formula  space group  theory  computed band gap [eV]
InLuCs2I6  I4/mmm  HSE  3.2